DFT results

According to DFT-PBE, Ti3NbN4 (I4/mmm) (+0.5% biaxial strain in the (110) plane) has a calculated band gap of 0.00 eV.

According to PBE+D3(BJ), ordered In0.75Ga0.25Se0.625S0.375 (P3m1, No. 156) (under uniaxial strain of -1.5% in the [1-100] direction) has a calculated band gap of 0.55 eV.